Ag2InSn (space group P3m1), -0.8% biaxial strain in the (0001) plane | GGA-PBEsol | unit cell dimension a: 3.118 Å | c lattice constant: 19.76 Å | ρ: 8.971 g/cm^3 | nearest-neighbor distance averaged over all atoms: 2.942 Å | minimum first-shell distance around Sn: 2.986 Å | maximum first-shell bond length around tin: 3.493 Å
MoVS₄ (space group P6̄m2, no. 187) | PBE+D3(BJ) | unit cell dimension a: 3.146 Å | c lattice constant: 11.81 Å | ρ: 4.514 g/cm^3 | nearest-neighbor distance averaged over all atoms: 2.372 Å | minimum first-shell distance around Mo: 2.397 Å | maximum first-shell bond length around molybdenum: 2.397 Å